DFT results

Ga5AlN6 (space group Cm); PET-MAD-S 1.6 (machine-learned potential); B0: 192 GPa